With r2SCAN+rVV10, we obtain for wurtzite-type Zn₀.₆₇Mg₀.₃₃O containing Zr at 4.17% of cation sites and charge-balancing cation vacancies at 4.17% of cation sites (zero external stress, random alloy modelled by one Zn₂₈Mg₁₆Zr₂O₄₈ SQS) an effective coordination number of Zn of 4.0, a mean bond length of Zn of 1.970 Å, an effective coordination number of Mg of 4.0, a mean bond length of Mg of 1.972 Å, an effective coordination number of Zr of 4.6 and a mean bond length of Zr of 2.037 Å.